Simulation summary

crystal & symmetry & case & experiment & method & remark & result \\
\hline
a free-standing (011) film of 8 cation layers cut from polar orthorhombic (Pca21) HfO2 & - & polar axis c, bare & - & r²SCAN+rVV10 & not checked against measurements; includes the effect of the field from its faces' net charge; it may have no barrier to the lower form; only metastable & surface excess energy per unit area relative to the parent crystal, averaged over both sides 2.156 J/m^2; energy measured from that of the bulk P21/c monoclinic structure 669.5 meV per cation; energy relative to the most stable structure found for this film 104 meV per cation \\
monolayer MoS2, with one top S in 16 missing & - & reaction ZnEt2 → ZnEt* + Et* (dissociative adsorption), 1.40 nm² surface cell & - & r²SCAN+rVV10 & this method missed its lab check on barriers & energy barrier measured from the adsorbed state 1.09 eV; E$_{TS}$ − E(separated reactants) 0.49 eV; overall activation energy, largest rise from any state to a later one 1.09 eV \\
Pd$_2$Si & P-62m, no. 189 & freestanding (0001) thin film (t = 0.19 nm), 1 atomic layer, both faces Pd/Si-terminated and cut 1.75 Å above the next Pd/Si layer, T = 300 K, current along [1-100] & - & RPBE on rescaled r²SCAN geometries & not checked against measurements & ballistic conductance per width G/W at -0.2 eV relative to the Fermi level 2.53 G₀/nm \\
gaseous Cr(CO)4(PMe3) & - & name: tetracarbonyl(trimethylphosphine)chromium & - & ωB97X-D3(BJ) & - & zero-point vibrational energy (ZPVE) 4.086 eV \\
surface reaction Si(CH$_3$)(CHCH$_2$)* → SiCHCH$_2$* + CH$_3$* on η2 CuAl(001) (Al/Cu termination, b < c < a setting) & - & - & - & optB88-vdW//rev-vdW-DF2 & not checked against measurements & reaction energy E$_{rxn}$, non-interacting separate adsorbates 0.27 eV \\
β-Si3N4(0001) with 6.0 NH2 and 6.0 NH per nm² & - & C atom (in a molecule with no bond to the surface; bonded to 2 H, O and C) of intact adsorbed BuOH, coverage 0.67 per nm² & - & r²SCAN on r²SCAN+rVV10 geometries & - & ground-state Bader charge of C 0.57 e; QTAIM charge of C in the presence of the core hole, including the hole's charge -0.55 e; Bader electrons gained by the adsorbate upon core-hole creation (overestimates the charge transfer) 0.09 \\
sublimation 1/2 In2(hmds)4Cl2(s) → InC12ClH36N2Si4(g) & - & molecular crystal, SG P-1, 2 f.u./primitive cell & - & PBE0-D4//rev-vdW-DF2 & the same calculation in rev-vdW-DF2 missed its lab check on differences between like compounds & static-lattice sublimation energy 126.9 kJ/mol; ΔH$_{sub}$(298 K) estimated as ΔE$_{static}$ − 2RT 121.9 kJ/mol \\
CH$_2$ adsorbed on a Ru(0001) slab already carrying 1.9 chd per nm² & - & 1.59 nm² cell, chd: 1,3-cyclohexadiene & - & rev-vdW-DF2 & this method missed its lab check on clean surfaces & ΔE$_f$ [CH$_4$(g)/H$_2$(g) reference] 0.54 eV \\
amorphous mixed oxide of indium, gallium and zinc in the atomic proportions 2:1:3 & - & Ga atom (bonded to 5 O; 2.60 Å from the defect) at interstitial H (charge +1; as a hydroxyl; nearest metals In at 2.5 Å, In at 2.6 Å, Ga at 2.6 Å, Zn at 2.7 Å and In at 2.7 Å) & - & r2SCAN & not checked against measurements; a learned potential made the glass; without the cell's charged background, about 0.2 eV higher per unit of positive charge; with the core hole its sign may differ & initial-state contribution to the Ga 1s binding energy shift from the average over Ga atoms in the defect-free film 0.20 eV; Ga 1s binding energy shift in the initial-state approximation, relative to the same atom without the defect 0.13 eV \\
F⁻-induced Si-N bond rupture with NH$_4$⁺ present in the Si(CH$_3$)(OH)$_2$-NHSiH$_3$ cluster model of SiCN in aqueous media & - & associative mechanism, 3 additional explicit waters, preformed etchant complex at 1 mol/L & - & PBE0-D3(BJ)/SMD//B3LYP-D4 & this method missed its lab check & ΔG of the reactant complex vs. separated reactants (25 °C) 13.2 kJ/mol; relative Gibbs energy of TS1 (Si-F formation, 25 °C, separated reactants taken as zero) 60.4 kJ/mol; Gibbs free energy of the first intermediate (adduct) relative to the separated reactants at 25 °C 45.2 kJ/mol; Gibbs energy ΔG of transition state 2 (transfer of hydrogen) relative to the infinitely separated reactants at 25 °C 56.9 kJ/mol; second-intermediate free energy referenced to the free reactants (adduct, 25 °C) 35.5 kJ/mol; ΔG‡ for Si-N bond cleavage via TS3 measured from the separated reactants at 25 °C 36.8 kJ/mol \\
gaseous LaCl2(OiPr) & - & name: dichloro(isopropoxo)lanthanum & - & G0W0@ωB97X-D3(BJ)//ωB97X-D3(BJ) & not checked against measurements & ionization energy of occupied level 13, counted from the highest, degenerate levels grouped 19.1 eV; ionization energy of occupied level 14, counted from the highest, degenerate levels grouped 22.6 eV; ionization energy of occupied level 15, counted from the highest, degenerate levels grouped 22.7 eV; ionization energy of occupied level 16, counted from the highest, degenerate levels grouped 23.6 eV; ionization energy of occupied level 17, counted from the highest, degenerate levels grouped 26.5 eV; ionization energy of occupied level 18, counted from the highest, degenerate levels grouped 26.7 eV \\
gas-phase ligand exchange between WHCl$_4$ and SiH$_4$ to form WH$_2$Cl$_3$ and SiH$_3$Cl & - & - & - & ωB97M-V//ωB97X-D3(BJ) & not checked against measurements; a structure keeps a stray imaginary mode; strong spin-orbit coupling is left out & ΔH of reaction at 298 K -15.4 kJ/mol; reaction free energy ΔG at 100 °C and 1 bar -25.6 kJ/mol; reaction free energy ΔG at 200 °C and 1 bar -28.4 kJ/mol; reaction free energy ΔG at 300 °C and 1 bar -31.1 kJ/mol; reaction free energy ΔG at 400 °C and 1 bar -33.9 kJ/mol \\
one Bi atom on free-standing monolayer 1H-MoS2 with Re in place of one Mo & - & - & - & r²SCAN+rVV10 & this method missed its lab check; may not be converged & binding strength at the deepest site, measured from the isolated atom (positive if bound) 0.44 eV; energy relative to an adatom on the pristine sheet at its deepest site -0.11 eV \\
bare Mo(110) & - & C atom (bonded to 2 H and 2 C) of intact adsorbed CpH, coverage 0.89 per nm² & - & RPBE ΔSCF on r²SCAN+rVV10 geometries & not checked against measurements & core-level C 1s binding-energy shift (relative to C bonded to 2 H and 2 C in gaseous CpH, after adding the adsorbate-free surface's work function) -1.58 eV \\
diffusion of the pair of substitutional Mn and a vacancy on Ti sites along the (131) twin boundary in C54 TiSi2 & - & a < b < c & - & PBEsol & not checked against measurements & segregation energy referenced to the identical defect in bulk TiSi$_2$ (negative values favor segregation) -1.23 eV \\
MoF$_5$ + Al(N(CH$_3$)$_2$)3 → Mo(N(CH$_3$)$_2$)F$_4$ + Al(N(CH$_3$)$_2$)2F (ligand exchange, gas phase) & - & - & - & ωB97M-V//ωB97X-D3(BJ) & - & Eckart tunnelling correction κ for the highest-energy TS at 100 °C 1; Eckart tunnelling correction κ for the highest-energy TS at 200 °C 1; Eckart tunnelling correction κ for the highest-energy TS at 300 °C 1; Eckart tunnelling correction κ for the highest-energy TS at 400 °C 1 \\
In substituting for S in free-standing monolayer 1T-HfS$_2$ & - & - & - & HSE06 & depends on the cell's size; a lower bound, as the guest's own compounds aren't counted; not checked against measurements & E$_f$(q = 0), Hf-rich, μ_In = μ(solid In) 1.57 eV; E$_f$(q = 0), S-rich, μ_In = μ(solid In) 4.23 eV \\
a-InGaZnO$_4$ (cooling rate 3 K/ps) & - & O atom (bonded to 4 In; 2.98 Å from the defect) at an O vacancy holding one H (charge -1; as H on metal; the missing O was bonded to 2 In and 1 Zn; nearest metals In at 1.8 Å, In at 1.9 Å, Zn at 2.2 Å, Ga at 3.3 Å and Zn at 3.5 Å) & - & HSE06 on r²SCAN geometries & such values missed their lab check; a learned potential made the glass; it may ionize in a larger cell; metals trap two of the electrons, and in HSE06 such forms are almost never as stable as charge +1 & C_Q(¹⁷O) 3.26 MHz \\
AlRh & Pm-3m, no. 221 & random distribution of Si on the Al sublattice, c = 11.8/100 per lattice site, or 24% relative to Al sites only & - & PBEsol & a cell changed shape, which a film might not allow & closest Si···Si contact 2.89 Å; shortest Si–Al distance 2.77 Å; shortest Si–Rh distance 2.43 Å; closest Al···Al contact 2.78 Å; shortest Al–Rh distance 2.50 Å; closest Rh···Rh contact 2.73 Å \\
surface reaction Rh(CH$_2$CHCH$_2$)(CO)$_2$* ⟶ Rh(CH$_2$CHCH)(CO)$_2$* + H* over Si-terminated MnP-type RhSi (011) (b < a < c) bearing 12.6 Si per nm² of precoverage & - & surface cell area 1.58 nm² & - & optB88-vdW//rev-vdW-DF2 & the same calculation in rev-vdW-DF2 missed its lab check on clean surfaces' barriers; an adsorbed state may be short-lived; the surface itself rearranges; the search may have missed a lower arrangement of the layer & E$_{TS}$ − E$_{IS}$, with the adsorbed reactant as initial state 1.20 eV \\
bare Rh(111) & - & ordered monolayer of the thiol C11H22S (R-SH → RS* + ½ H2, R = undec-10-enyl), 5.36 molecules per nm², 1 per cell & - & rev-vdW-DF2 & not checked against measurements & energy change per molecule on reaction of the gas with the uncoated surface (negative if energy is released) -2.62 eV; area-normalised energy of reaction between the uncoated substrate and the vapour (negative when exothermic) -14.1 eV/nm²; work function Φ of the uncoated substrate 5.46 eV \\
NTi(331) slab & Fm-3m, no. 225 & unreconstructed vicinal of Ti-terminated (111), edge termination lowest in energy in PBEsol at midpoint chemical potentials, minimum coordination 3 (on Ti), Δn_N = +0.67 per period relative to crystal and terraces & NTi (Fm-3m): work function 4.5 eV & PBEsol & not checked against measurements & work function 3.84 eV \\
HfO$_4$Zr & Pc, no. 7 & Sr–vacancy defect pair (Sr$_{\mathrm{Hf}}$–V$_{\mathrm{O}}$), polar orthorhombic phase, Hf and Zr in alternate (001) planes, charge +1, spin 1/2, on the O site with 2 Hf and 1 Zr at a mean 2.11 Å, about C1 symmetry, nucleus: Hf with 8 O at 2.05 to 2.83 Å, 2.83 Å from the atom with the most spin & - & DD-PBE0 on HSE06 geometries & this charge is never the stable one & net spin within the atom's Voronoi cell -0.007 electrons \\
gas-phase dissociative electron attachment e⁻ + SnMe3(O2CH) → SnMe3⁻ + O2CH & - & - & - & CCSD(T)//ωB97X-D3(BJ) & not checked against measurements & thermochemical threshold at 0 K 2.82 eV \\
the gas-phase ligand exchange W(CH3)Cl4 + Al(CH3)3 → W(CH3)2Cl3 + Al(CH3)2Cl & - & - & - & CCSD(T)//ωB97X-D3(BJ) & not checked against measurements; strong spin-orbit coupling is left out & ΔH of reaction at 298 K -75.3 kJ/mol \\
tetragonal O$_3$SrTi & I4/mcm, no. 140 & Co substituting for Ti (Co$_{\mathrm{Ti}}$), charge -2, spin 3/2, about Ci symmetry, nucleus: Ti with 6 O at 1.81 to 2.05 Å, 3.86 Å from the atom with the most spin, mean of 4 alike & - & PBEsol on HSE06 geometries & hardly checked against measurements for such a metal; some of the distortion may be the host's own & A$_{iso}$(⁴⁷Ti) -1.91 MHz; A$_{dip}$(⁴⁷Ti) (A∥ = A$_{iso}$ + 2A_dip) -0.30 MHz \\
Ta(NtBu)(NEt2)3 adsorbed on bare Al(111) & - & molecular adsorption, coverage 0.69 nm⁻² & - & rev-vdW-DF2 & partly dissociated, with a bond stretched by over 18% & closest bonding distance of adsorbate N to surface Al 1.98 Å \\
B4 OZn & - & Li–Na defect pair (Li$_{\mathrm{Zn}}$–Na$_{\mathrm{Zn}}$), ground-state structure at each charge state q & - & r2SCAN & the pair may not be bound; not checked against measurements & lowest principal elastic dipole moment at charge -2 and E$_F$ = E$_v$ (positive sign: defect expands the lattice) 0.5 eV; second-largest principal value of the elastic dipole tensor P$_{ij}$ at q = -2 with the Fermi level at the valence band edge (positive sign for expansion) 0.9 eV; largest principal value of the elastic dipole tensor in charge state -2 with the Fermi level at the VBM (positive for lattice expansion) 0.9 eV \\
Cl in bcc W at the Σ = 3 symmetric tilt boundary, GB plane (111), rotation axis [1-10] & - & A = 0.70 nm² per solute & - & r2SCAN & not checked against measurements & ΔE$_{seg}$,FS from substitutional bulk W, minimum-energy site on either fracture surface, negative if bound -7.48 eV \\
PSG with a 1:8 P:Si atomic ratio (modeled as Si$_{32}$P$_4$O$_{74}$) & - & reaction P-O + CH3OH → P-OCH3 + H-O of one molecule with one P-O bond, at one 1.56 Å bond picked as typical, with the attacked P bonded to 4 O, and the leaving O to 1 P and 1 Si at an angle of 124° to the bond, before the molecule comes & - & r²SCAN+rVV10 & the glass is a bond-switching model & net Bader charge of the phosphorus atom under attack 3.77 e; AIM charge on the departing oxygen atom -1.59 e \\
the gas-phase protolysis Ta(CH3)3ClI + HI → Ta(CH3)3I2 + HCl & - & - & - & r²SCAN-D4//ωB97X-D3(BJ) & the same calculation in ωB97M-V missed its lab check on transition metals' reaction enthalpies & ΔH of reaction at 298 K 25.2 kJ/mol \\
capacitor stack at 0 V (film: wurtzite Ga$_{0.67}$Sc$_{0.33}$N (0001), both electrodes: B-terminated ZrB$_2$ (0001)) & - & 8 cation layers thick, ordered alloy with zigzag minority-cation chains, AlB$_2$-type ZrB$_2$ strained to match the film, abrupt interfaces, single domain & - & LDA on r²SCAN+rVV10 geometries & the same calculation in HSE06 missed its lab check & electron injection barrier at the electrode from which the polarization points away 1.13 eV; electron SBH at the interface on the head side of the polarization vector 1.99 eV; φ$_{Bp}$ at the interface where P points from the electrode into the film 1.98 eV; hole SBH at the interface on the head side of the polarization vector 1.11 eV \\